Computed values

When amorphous Ge17Sb8Te75 is calculated with r2SCAN+rVV10 (remark: a learned potential made the glass; its conductivities tend to be high), the Cahill–Pohl κ_min at 300 K is 0.24 W/m·K, the high-temperature amorphous limit of thermal conductivity (Cahill–Pohl) is 0.24 W/m·K, the v_L is 2.22 km s⁻¹ and the transverse elastic wave velocity is 1.19 km s⁻¹.
We ran r2SCAN+rVV10 on amorphous Zn0.49In0.35Ga0.16O1.255 (remark: a learned potential made the glass) and found that its Cahill–Pohl κ_min at 300 K is 0.93 W/m·K, its high-temperature amorphous limit of thermal conductivity (Cahill–Pohl) is 1.0 W/m·K, its v_L is 5.03 km s⁻¹ and its transverse elastic wave velocity is 2.49 km s⁻¹.
When amorphous Ge8S68Sb24 is calculated with r2SCAN+rVV10 (remark: a learned potential made the glass; its conductivities tend to be high), the Cahill–Pohl κ_min at 300 K is 0.33 W/m·K, the high-temperature amorphous limit of thermal conductivity (Cahill–Pohl) is 0.34 W/m·K, the v_L is 2.62 km s⁻¹ and the transverse elastic wave velocity is 1.44 km s⁻¹.
When amorphous Sn0.67In0.24Zn0.09O1.79 is calculated with r2SCAN+rVV10 (remark: a learned potential made the glass), the Cahill–Pohl κ_min at 300 K is 0.95 W/m·K, the high-temperature amorphous limit of thermal conductivity (Cahill–Pohl) is 1.1 W/m·K, the v_L is 5.20 km s⁻¹ and the transverse elastic wave velocity is 2.65 km s⁻¹.
When amorphous Al0.65Ca0.19Si0.16OxNy (N/(N+O) = 0.38) is calculated with r2SCAN+rVV10 (remark: a learned potential made the glass), the Cahill–Pohl κ_min at 300 K is 1.4 W/m·K, the high-temperature amorphous limit of thermal conductivity (Cahill–Pohl) is 1.8 W/m·K, the v_L is 7.92 km s⁻¹ and the transverse elastic wave velocity is 4.42 km s⁻¹.
We ran r2SCAN+rVV10 on amorphous Nb2O5-SiO2 (37.9 mol% Nb2O5, balance SiO2) (remark: a learned potential made the glass; the cells have voids) and found that its Cahill–Pohl κ_min at 300 K is 0.83 W/m·K, its high-temperature amorphous limit of thermal conductivity (Cahill–Pohl) is 0.91 W/m·K, its v_L is 4.67 km s⁻¹ and its transverse elastic wave velocity is 2.72 km s⁻¹.
When amorphous As5Ge10Te85 is calculated with r2SCAN+rVV10 (remark: a learned potential made the glass; its conductivities tend to be high), the Cahill–Pohl κ_min at 300 K is 0.22 W/m·K, the high-temperature amorphous limit of thermal conductivity (Cahill–Pohl) is 0.22 W/m·K, the v_L is 2.10 km s⁻¹ and the transverse elastic wave velocity is 1.12 km s⁻¹.
When amorphous Si0.77Mg0.23O1.77 is calculated with r2SCAN+rVV10 (remark: a learned potential made the glass), the Cahill–Pohl κ_min at 300 K is 1.0 W/m·K, the high-temperature amorphous limit of thermal conductivity (Cahill–Pohl) is 1.2 W/m·K, the v_L is 5.86 km s⁻¹ and the transverse elastic wave velocity is 3.39 km s⁻¹.
When amorphous B0.4H0.31N0.29 (2.009 g/cc) is calculated with r2SCAN+rVV10 (remark: a learned potential made the glass), the Cahill–Pohl κ_min at 300 K is 1.9 W/m·K, the high-temperature amorphous limit of thermal conductivity (Cahill–Pohl) is 3.1 W/m·K, the v_L is 9.74 km s⁻¹ and the transverse elastic wave velocity is 5.50 km s⁻¹.
When amorphous Ta89La11 oxide is calculated with r2SCAN+rVV10 (remark: a learned potential made the glass), the Cahill–Pohl κ_min at 300 K is 0.73 W/m·K, the high-temperature amorphous limit of thermal conductivity (Cahill–Pohl) is 0.78 W/m·K, the v_L is 4.02 km s⁻¹ and the transverse elastic wave velocity is 2.12 km s⁻¹.
We ran r2SCAN+rVV10 on amorphous Si58Ge30Zr12 oxide (remark: a learned potential made the glass; the cells have voids) and found that its Cahill–Pohl κ_min at 300 K is 0.85 W/m·K, its high-temperature amorphous limit of thermal conductivity (Cahill–Pohl) is 0.94 W/m·K, its v_L is 4.78 km s⁻¹ and its transverse elastic wave velocity is 2.77 km s⁻¹.
We ran r2SCAN+rVV10 on amorphous Ta2O5-Al2O3-ZrO2 (30.5 mol% ZrO2 and 26.3 mol% Al2O3, balance Ta2O5) (remark: a learned potential made the glass) and found that its Cahill–Pohl κ_min at 300 K is 0.90 W/m·K, its high-temperature amorphous limit of thermal conductivity (Cahill–Pohl) is 0.99 W/m·K, its v_L is 4.64 km s⁻¹ and its transverse elastic wave velocity is 2.57 km s⁻¹.
When amorphous Hf0.5Ba0.24Si0.18Zr0.08OxNy (N/(N+O) = 0.22) is calculated with r2SCAN+rVV10 (remark: a learned potential made the glass), the Cahill–Pohl κ_min at 300 K is 0.76 W/m·K, the high-temperature amorphous limit of thermal conductivity (Cahill–Pohl) is 0.82 W/m·K, the v_L is 4.36 km s⁻¹ and the transverse elastic wave velocity is 2.29 km s⁻¹.
We ran r2SCAN+rVV10 on amorphous Hf90Al10 oxide (remark: a learned potential made the glass) and found that its Cahill–Pohl κ_min at 300 K is 0.93 W/m·K, its high-temperature amorphous limit of thermal conductivity (Cahill–Pohl) is 1.0 W/m·K, its v_L is 4.78 km s⁻¹ and its transverse elastic wave velocity is 2.52 km s⁻¹.
We ran r2SCAN+rVV10 on amorphous Ga2O3-doped ZnO (23.5 mol% Ga2O3) (remark: a learned potential made the glass) and found that its Cahill–Pohl κ_min at 300 K is 0.96 W/m·K, its high-temperature amorphous limit of thermal conductivity (Cahill–Pohl) is 1.1 W/m·K, its v_L is 5.13 km s⁻¹ and its transverse elastic wave velocity is 2.56 km s⁻¹.
When amorphous ZnO/Ta2O5-doped TiO2 (14 mol% ZnO and 7.5 mol% Ta2O5) is calculated with r2SCAN+rVV10 (remark: a learned potential made the glass), the Cahill–Pohl κ_min at 300 K is 1.1 W/m·K, the high-temperature amorphous limit of thermal conductivity (Cahill–Pohl) is 1.3 W/m·K, the v_L is 5.89 km s⁻¹ and the transverse elastic wave velocity is 3.09 km s⁻¹.
When amorphous In2O3-Al2O3-ZnO (29.4 mol% Al2O3 and 16.5 mol% ZnO, balance In2O3) is calculated with r2SCAN+rVV10 (remark: a learned potential made the glass), the Cahill–Pohl κ_min at 300 K is 0.97 W/m·K, the high-temperature amorphous limit of thermal conductivity (Cahill–Pohl) is 1.1 W/m·K, the v_L is 5.30 km s⁻¹ and the transverse elastic wave velocity is 2.66 km s⁻¹.
We ran r2SCAN+rVV10 on amorphous Ge11Se66Te23 (remark: a learned potential made the glass; its conductivities tend to be high) and found that its Cahill–Pohl κ_min at 300 K is 0.24 W/m·K, its high-temperature amorphous limit of thermal conductivity (Cahill–Pohl) is 0.24 W/m·K, its v_L is 2.07 km s⁻¹ and its transverse elastic wave velocity is 1.13 km s⁻¹.
When amorphous Al2O3-ZrO2-HfO2 (36.1 mol% ZrO2 and 25 mol% HfO2, balance Al2O3) is calculated with r2SCAN+rVV10 (remark: a learned potential made the glass), the Cahill–Pohl κ_min at 300 K is 1.2 W/m·K, the high-temperature amorphous limit of thermal conductivity (Cahill–Pohl) is 1.4 W/m·K, the v_L is 6.13 km s⁻¹ and the transverse elastic wave velocity is 3.25 km s⁻¹.
When amorphous Hf0.57Al0.43OxNy (N/(N+O) = 0.5) is calculated with r2SCAN+rVV10 (remark: a learned potential made the glass), the Cahill–Pohl κ_min at 300 K is 1.0 W/m·K, the high-temperature amorphous limit of thermal conductivity (Cahill–Pohl) is 1.2 W/m·K, the v_L is 5.38 km s⁻¹ and the transverse elastic wave velocity is 2.88 km s⁻¹.
When amorphous Si0.73Y0.27OxNy (N/(N+O) = 0.48) is calculated with r2SCAN+rVV10 (remark: a learned potential made the glass), the Cahill–Pohl κ_min at 300 K is 1.3 W/m·K, the high-temperature amorphous limit of thermal conductivity (Cahill–Pohl) is 1.6 W/m·K, the v_L is 7.15 km s⁻¹ and the transverse elastic wave velocity is 4.01 km s⁻¹.
When amorphous SnO2-In2O3-ZnO-Ga2O3 (32.5 mol% ZnO, 18.2 mol% In2O3 and 11.7 mol% Ga2O3, balance SnO2) is calculated with r2SCAN+rVV10 (remark: a learned potential made the glass), the Cahill–Pohl κ_min at 300 K is 0.95 W/m·K, the high-temperature amorphous limit of thermal conductivity (Cahill–Pohl) is 1.1 W/m·K, the v_L is 5.15 km s⁻¹ and the transverse elastic wave velocity is 2.63 km s⁻¹.
When amorphous Nb44Ti38W11Si7 oxide is calculated with r2SCAN+rVV10 (remark: a learned potential made the glass), the Cahill–Pohl κ_min at 300 K is 0.86 W/m·K, the high-temperature amorphous limit of thermal conductivity (Cahill–Pohl) is 0.94 W/m·K, the v_L is 4.64 km s⁻¹ and the transverse elastic wave velocity is 2.56 km s⁻¹.
When amorphous Ge17Si41Te42 is calculated with r2SCAN+rVV10 (remark: a learned potential made the glass; its conductivities tend to be high), the Cahill–Pohl κ_min at 300 K is 0.40 W/m·K, the high-temperature amorphous limit of thermal conductivity (Cahill–Pohl) is 0.41 W/m·K, the v_L is 3.25 km s⁻¹ and the transverse elastic wave velocity is 1.86 km s⁻¹.
When amorphous Ga8Ge12Sb14Te66 is calculated with r2SCAN+rVV10 (remark: a learned potential made the glass; its conductivities tend to be high), the Cahill–Pohl κ_min at 300 K is 0.26 W/m·K, the high-temperature amorphous limit of thermal conductivity (Cahill–Pohl) is 0.26 W/m·K, the v_L is 2.35 km s⁻¹ and the transverse elastic wave velocity is 1.29 km s⁻¹.
We ran r2SCAN+rVV10 on amorphous Ga24Sb18Se58 (remark: a learned potential made the glass; its conductivities tend to be high) and found that its Cahill–Pohl κ_min at 300 K is 0.33 W/m·K, its high-temperature amorphous limit of thermal conductivity (Cahill–Pohl) is 0.33 W/m·K, its v_L is 2.66 km s⁻¹ and its transverse elastic wave velocity is 1.45 km s⁻¹.
When amorphous ZnO-In2O3-SiO2-MgO (17.2 mol% SiO2, 14.9 mol% In2O3 and 14.9 mol% MgO, balance ZnO) is calculated with r2SCAN+rVV10 (remark: a learned potential made the glass), the Cahill–Pohl κ_min at 300 K is 0.99 W/m·K, the high-temperature amorphous limit of thermal conductivity (Cahill–Pohl) is 1.1 W/m·K, the v_L is 5.46 km s⁻¹ and the transverse elastic wave velocity is 2.72 km s⁻¹.
We ran r2SCAN+rVV10 on amorphous Sn0.7Si0.3O2 (remark: a learned potential made the glass) and found that its Cahill–Pohl κ_min at 300 K is 0.94 W/m·K, its high-temperature amorphous limit of thermal conductivity (Cahill–Pohl) is 1.0 W/m·K, its v_L is 5.02 km s⁻¹ and its transverse elastic wave velocity is 2.69 km s⁻¹.
We ran r2SCAN+rVV10 on amorphous Sn43Ge29In28 oxide (remark: a learned potential made the glass) and found that its Cahill–Pohl κ_min at 300 K is 0.95 W/m·K, its high-temperature amorphous limit of thermal conductivity (Cahill–Pohl) is 1.1 W/m·K, its v_L is 5.13 km s⁻¹ and its transverse elastic wave velocity is 2.64 km s⁻¹.
When amorphous Ge28Se37S35 is calculated with r2SCAN+rVV10 (remark: a learned potential made the glass; its conductivities tend to be high), the Cahill–Pohl κ_min at 300 K is 0.27 W/m·K, the high-temperature amorphous limit of thermal conductivity (Cahill–Pohl) is 0.28 W/m·K, the v_L is 2.30 km s⁻¹ and the transverse elastic wave velocity is 1.25 km s⁻¹.
When amorphous Al2O3-HfO2-SiO2 (37.5 mol% SiO2 and 25 mol% Al2O3, balance HfO2) is calculated with r2SCAN+rVV10 (remark: a learned potential made the glass), the Cahill–Pohl κ_min at 300 K is 1.0 W/m·K, the high-temperature amorphous limit of thermal conductivity (Cahill–Pohl) is 1.2 W/m·K, the v_L is 5.45 km s⁻¹ and the transverse elastic wave velocity is 3.01 km s⁻¹.
We ran r2SCAN+rVV10 on amorphous Sn64Ga20Si16 oxide (remark: a learned potential made the glass) and found that its Cahill–Pohl κ_min at 300 K is 0.98 W/m·K, its high-temperature amorphous limit of thermal conductivity (Cahill–Pohl) is 1.1 W/m·K, its v_L is 5.28 km s⁻¹ and its transverse elastic wave velocity is 2.79 km s⁻¹.